DFT results

sodium ferrate(V) in I4̄2m, #121 / r2SCAN+U / density 2.68 g/cm³
Cs2P2S6 in Immm / r2SCAN+rVV10 / density 2.94 g/cm³ / energy above competing phases -66 meV/atom / cohesive energy 3.56 eV/atom
FeAsS in P21/c / PBE / density 6.24 g/cm³ / energy above competing phases -63 meV/atom / cohesive energy 4.11 eV/atom; vs expt.: density = 6.1 g/cm³ (arsenopyrite, 298 K)
Ac₂BiIr in Fm3̄m, #225, no spin / r²SCAN / density 11.53 g/cm³ / cohesive energy 4.66 eV/atom / states at Fermi level 0.03 per eV per atom
D019 Ir₃Mo / r²SCAN / density 19.42 g/cm³ / cohesive energy 7.11 eV/atom / states at Fermi level 0.53 per eV per atom
F₆LiMoRb₂ in Fm3̄m, #225 / r2SCAN+U / density 4.44 g/cm³ / energy above competing phases -23 meV/atom
cubic antiperovskite Ca₃NP / r2SCAN+rVV10 / density 2.67 g/cm³ / energy above competing phases 27 meV/atom / cohesive energy 4.25 eV/atom
Ruddlesden–Popper F₂Fe₂O₅Sr₃ / r2SCAN+U / density 5.05 g/cm³ / energy above competing phases 19 meV/atom
Sc2Ru3Os in P63/mmc / r²SCAN / density 9.97 g/cm³ / energy above competing phases 1 meV/atom / cohesive energy 6.25 eV/atom / states at Fermi level 1.01 per eV per atom
B₃P₅W in P6₃mc, #186, no spin / r²SCAN / density 5.19 g/cm³ / cohesive energy 5.26 eV/atom
BiGdPd₅Rh in P4/mmm, #123 / r²SCAN / density 12.16 g/cm³ / energy above competing phases 59 meV/atom / cohesive energy 4.50 eV/atom / states at Fermi level 0.61 per eV per atom
YRu3B2 in P6/mmm / r²SCAN / density 8.76 g/cm³ / cohesive energy 6.40 eV/atom / states at Fermi level 0.60 per eV per atom
Ag₂CsF₇ in Pmc2₁, #26 / r²SCAN / density 4.45 g/cm³ / energy above competing phases 19 meV/atom / cohesive energy 2.87 eV/atom
Li4ZnF6 in R3 / r²SCAN / density 3.36 g/cm³ / cohesive energy 4.17 eV/atom
KNa₅Nb₂O₈ in Pm, #6 / r²SCAN / density 2.94 g/cm³ / energy above competing phases 42 meV/atom / cohesive energy 5.00 eV/atom
BaPb₅Rh₃ in P6/mmm, #191 / r²SCAN / density 10.12 g/cm³ / energy above competing phases 76 meV/atom / cohesive energy 3.87 eV/atom / states at Fermi level 0.55 per eV per atom
KMnCl3 in Imma / r2SCAN+U+rVV10 / density 2.70 g/cm³ / energy above competing phases 14 meV/atom; vs expt.: KMnCl3 (tetragonal perovskite): density = 2.67 g/cm³ (flotation in toluene)
CrF₆MgRb₂ in P4/mbm, #127 / r2SCAN+U / density 4.21 g/cm³ / energy above competing phases 32 meV/atom
BCl₃Eu₃N₂ in C2, #5 / r²SCAN / density 4.89 g/cm³ / energy above competing phases 71 meV/atom / cohesive energy 4.88 eV/atom
AlMnO₆Sb₂ in P1̄, #2 / r2SCAN+rVV10 / density 4.88 g/cm³ / cohesive energy 5.06 eV/atom
magnesium hexafluorostannate in R3̄, #148 / r2SCAN+rVV10 / density 4.21 g/cm³ / energy above competing phases -87 meV/atom / cohesive energy 4.53 eV/atom
AgS₃Ta in Pmn2₁, #31 / r²SCAN / density 6.93 g/cm³ / energy above competing phases 41 meV/atom / cohesive energy 4.70 eV/atom; vs expt.: AgS3Ta (phase not stated): density = 6.82 g/cm³ (orthorhombic, layered)
B₆GdScTa₂ in Amm2, #38 / r²SCAN / density 9.29 g/cm³ / cohesive energy 6.82 eV/atom / states at Fermi level 0.25 per eV per atom
GeLiLu in P6̄2m, #189 / r²SCAN / density 7.40 g/cm³ / energy above competing phases -84 meV/atom / cohesive energy 4.02 eV/atom / states at Fermi level 0.05 per eV per atom